* Cd₄Te₃Se (No. 25), F substitutional on Se: DD-RSH-CAM ε(1-/1+) − Ev 1.46 eV, Ec − ε(1-/1+) 0.32 eV
* CsNb(PO4)2 (C2/m), (001) surface, ending in half a plane of Cs over O, from the bulk band edges: r2SCAN ionization energy 5.8 eV
* AgVP₂S₆ (010) (No. 13), top layer Ag, then 2 S, from the bulk band edges: HSE06 ionization energy 6.2 eV
* BaO₃ (100) (No. 41), top layer O, then BaO: r2SCAN direction-averaged surface stress (tensile positive) 0.7 N/m
* Sc₅Hf₃N₈ (101̄1) (No. 166), top layer half a plane of Sc₂Hf₂, then 4 N: r2SCAN average surface energy 3.32 J m⁻², azimuthally averaged mean surface stress (tensile > 0) -0.4 N/m
* Y₄IrTe₂Se (101̄) (No. 10), top layer Y, then TeSe: r2SCAN+rVV10 E_vac − EF 2.9 eV
* AgHg₂BS₄ (No. 31), S-on-B antisite, defect formation energy minimized over growth conditions: r2SCAN with HSE06 band edges (remark: further charges may be stable) defect formation energy at the valence band maximum (q = +3) 0.70 eV, defect formation energy at the valence band maximum (q = +2) 1.19 eV, defect formation energy at the valence band maximum (q = +1) 1.69 eV, defect formation energy at the valence band maximum (q = 0) 2.60 eV, defect formation energy at the valence band maximum (q = -1) 3.65 eV
* GdIn₃ (111) (No. 221), top layer GdIn₃, then GdIn₃: r2SCAN sphere-integrated magnetisation of the outermost gadolinium atoms 7.25 μ_B
* MnTiSb₂O₈ (010) (No. 65), top layer 2 O, then MnTiSb₂O₄: r2SCAN+U surface energy 0.6 J m⁻²
* Cu₂ZrTe₂Se (100) (No. 12), top layer Cu, then TeSe: r2SCAN surface energy 0.2 J m⁻²
* Cu₂HgO₄ (105) (No. 141), top layer O, then HgO (out of HgO₃), 2 Cu (out of 3 Cu) and HgO₃, from the bulk band edges: r2SCAN CBM depth below vacuum 5.8 eV
* CeRu₄P₁₂ (211) (No. 204), top layer P, then P, P, P and Ru₂P₂, from the bulk band edges: r2SCAN ionization energy 5.5 eV
* MgGa2SiAs4 (I-42m), Mg vacancy, in the growth that favours it most: r2SCAN with HSE06 band edges defect formation energy at the valence band maximum (q = -1) 2.43 eV, defect formation energy at the valence band maximum (q = -2) 3.18 eV
* Ga5P3Se3 (Pmm2), P vacancy, site 1c at 0.5 0 0.75: r2SCAN with HSE06 band edges (remark: further charges may be stable) no. of unpaired e⁻ (charge 0) 1, no. of unpaired e⁻ (charge -1) 0.00, no. of unpaired e⁻ (charge -2) 1, no. of unpaired e⁻ (charge -3) 0.00
* Zr₅Sn₃B (0001) (No. 193), top layer ZrB (out of Zr₂B), then Zr₃Sn₃ and, on the other side, top layer Zr (out of Zr₂B), then Zr₃Sn₃: r2SCAN average surface energy 1.67 J m⁻², azimuthally averaged mean surface stress (tensile > 0) 1.1 N/m
* InAl4Sb5 (Imm2), Sb vacancy, site 2b at 0 0.5 0.22, in the growth that favours it most: r2SCAN+rVV10 with HSE06 band edges (remark: further charges may be stable) midgap formation energy 2.21 eV
* Zr₂Ni₂InSb (101) (No. 122), top layer ZrSb, then Ni, from the bulk band edges: HSE06 CBM depth below vacuum 3.8 eV
* palladium selenite (No. 11), C substitutional on O, atomic position 2e: 0.29, 0.25, 0.94: r2SCAN+rVV10 with HSE06 band edges (remark: further charges may be stable) PL band width W(300 K) for hole capture by the -1 state 0.41 eV
* Zn₂Ti₃O₈ (No. 212), Li substitutional on Zn, defect formation energy minimized over growth conditions: r2SCAN with HSE06 band edges defect formation energy at the valence band maximum (q = +2) 0.43 eV, defect formation energy at the valence band maximum (q = -1) 2.84 eV
* SnGeTe3 (P21/c): r2SCAN+rVV10 volume 33 Å³/atom
* TiMoC₂ (101̄4) (No. 166), top layer TiMoC₂, then TiMoC₂: r2SCAN outward displacement of the outermost C atoms relative to the slab centre 0.04 Å, outward displacement of the outermost Mo atoms relative to the slab centre -0.18 Å, outward displacement of the outermost Ti atoms relative to the slab centre -0.09 Å
* Ca₄NiO₆ (No. 167), Li substitutional on Ca, site 6a: 0 0 0.25: r2SCAN with HSE06 band edges zero-phonon line (ZPL) for electron capture at q = 0 2.27 eV, relaxation energy for electron capture in charge state 0 0.64 eV, average phonon energy for electron capture in charge state 0 52 meV, lower bound on the Huang–Rhys factor S for electron capture in charge state 0 12.2, classical barrier height Eb for radiationless electron capture at defect charge 0 1.04 eV, emission peak energy for radiative electron capture in charge state 0 1.63 eV
* chalcopyrite silver indium telluride, Te-on-In antisite, defect formation energy minimized over growth conditions: r2SCAN+rVV10 with HSE06 band edges midgap formation energy 1.42 eV
* ilmenite-type CuVO3 (R-3), (10-11) surface, ending in O over Cu: r2SCAN surface energy 0.8 J m⁻²
* BaCu2Si2O7 (Pnma), (001) surface, ending in 2 O over 2 Cu, from the bulk band edges: HSE06 CBM depth below vacuum 2.8 eV
* In₅SnSb₃Te (11̄1) (No. 1), top layer SnSb₃Te, then 5 In: r2SCAN+rVV10 E_vac − EF 5.2 eV
* Cu₂CdSiSe₂S₂ (No. 5), vacancy on the Se sublattice: r2SCAN with HSE06 band edges no. of unpaired e⁻ (charge +2) 0.00, no. of unpaired e⁻ (charge 0) 0.00, no. of unpaired e⁻ (charge -1) 1
* Zn2TeSe (P3m1), neutral Zn vacancy, site 1b at 1/3 2/3 0.47, Zn-rich: r2SCAN+rVV10 formation energy before relaxation 2.66 eV, net moment change 0.0 μ_B
* CaAgBi (No. 186), native Ag interstitial: r2SCAN+rVV10 with HSE06 band edges ε(0/1+) − Ev 0.12 eV, donor ionization energy (0/1+) 0.00 eV
* KAg₅S₃ (No. 190), native S interstitial, defect formation energy minimized over growth conditions: r2SCAN with HSE06 band edges (remark: further charges may be stable) defect formation energy at the valence band maximum (q = 0) 0.83 eV, defect formation energy at the valence band maximum (q = -1) 2.94 eV
* La5Ni2Al3 (Cmcm), (110) surface, ending in La over La2Al: r2SCAN surface energy 0.9 J m⁻²
* EuCo₂As₂ (103) (No. 139), top layer Co, then As: r2SCAN E_vac − EF 3.9 eV